{"compound": "WPd₁₂Al₃", "space_group": "P4/mmm, tetragonal", "method": "DFT-r2SCAN", "DOS(E_F) (with SOC) [per eV per atom]": 0.46}
{"compound": "NiPdAuSn", "space_group": "F4̄3m, cubic", "method": "DFT-r2SCAN", "DOS(E_F) (with SOC) [per eV per atom]": 0.44}
{"compound": "TiCuSn₄", "space_group": "P4/mcc, tetragonal", "method": "DFT-r2SCAN", "DOS(E_F) (with SOC) [per eV per atom]": 0.44}
{"compound": "Ra₂Au", "space_group": "Pnnm, orthorhombic", "method": "DFT-r2SCAN", "DOS(E_F) (with SOC) [per eV per atom]": 0.78}
{"compound": "TiNi₃Pt₄", "space_group": "I4/mmm, tetragonal", "method": "DFT-r2SCAN", "DOS(E_F) (with SOC) [per eV per atom]": 1.00, "cohesion energy calculated with SO coupling [eV/atom]": 5.33}
{"compound": "La₂Pd₂Pt₄Si", "space_group": "I4/mmm, tetragonal", "method": "DFT-r2SCAN", "DOS(E_F) (with SOC) [per eV per atom]": 0.46}
{"compound": "Hf2Pt3Cu", "space_group": "P4mm", "method": "DFT-r2SCAN", "DOS(E_F) (with SOC) [per eV per atom]": 0.29, "cohesion energy calculated with SO coupling [eV/atom]": 6.21}
{"compound": "Mg₈IrPd₂", "space_group": "Immm, orthorhombic", "method": "DFT-r2SCAN", "DOS(E_F) (with SOC) [per eV per atom]": 0.35}
{"compound": "Mg₆Sn₃Bi", "space_group": "Cmc2₁, orthorhombic", "method": "DFT-r2SCAN", "DOS(E_F) (with SOC) [per eV per atom]": 0.29}
{"compound": "La2Pt4Ge3P", "space_group": "Pm", "method": "DFT-r2SCAN", "DOS(E_F) (with SOC) [per eV per atom]": 0.50}
{"compound": "La3AuGa3Ge2", "space_group": "P-62m", "method": "DFT-r2SCAN", "DOS(E_F) (with SOC) [per eV per atom]": 0.49}
{"compound": "UW₄C₄", "space_group": "P4/m, tetragonal", "method": "DFT-r2SCAN", "DOS(E_F) (with SOC) [per eV per atom]": 0.52}
{"compound": "B19 TiAu", "space_group": "Pmma", "method": "DFT-r2SCAN", "DOS(E_F) (with SOC) [per eV per atom]": 0.69}
{"compound": "Sr₂Pb₃", "space_group": "P4/mbm, tetragonal", "method": "DFT-r2SCAN", "DOS(E_F) (with SOC) [per eV per atom]": 0.46}
{"compound": "CrMn₂SbN", "space_group": "P4/mmm, tetragonal", "method": "DFT-r2SCAN", "DOS(E_F) (with SOC) [per eV per atom]": 0.32}
{"compound": "Rb₃Ac₂ThS₆", "space_group": "C2/m, monoclinic", "method": "r2SCAN+rVV10", "DOS(E_F) (with SOC) [per eV per atom]": 0.38}
{"compound": "La₂Cd₃Sn₃", "space_group": "Pmmm, orthorhombic", "method": "DFT-r2SCAN", "DOS(E_F) (with SOC) [per eV per atom]": 0.49}
{"compound": "LaPtCuGe₂", "space_group": "P4/nmm, tetragonal", "method": "DFT-r2SCAN", "DOS(E_F) (with SOC) [per eV per atom]": 0.38}
{"compound": "Ti₂Rh₅Ir", "space_group": "Pbam, orthorhombic", "method": "DFT-r2SCAN", "DOS(E_F) (with SOC) [per eV per atom]": 0.76, "cohesion energy calculated with SO coupling [eV/atom]": 5.94}
{"compound": "Au₁₂Zn₃In", "space_group": "P4/mmm, tetragonal", "method": "DFT-r2SCAN", "DOS(E_F) (with SOC) [per eV per atom]": 0.30}
{"compound": "Ba₃Pt₂Zn₃", "space_group": "Cmcm, orthorhombic", "method": "DFT-r2SCAN", "DOS(E_F) (with SOC) [per eV per atom]": 0.59}
{"compound": "Pt₂SnTe₃", "space_group": "P3̄m1, trigonal", "method": "r2SCAN+rVV10", "DOS(E_F) (with SOC) [per eV per atom]": 0.39}
{"compound": "ScPt2Sn", "space_group": "P63/mmc", "method": "DFT-r2SCAN", "DOS(E_F) (with SOC) [per eV per atom]": 0.38}
{"compound": "Y₃Bi₂Te", "space_group": "P3̄m1, trigonal", "method": "r2SCAN+rVV10", "DOS(E_F) (with SOC) [per eV per atom]": 0.31}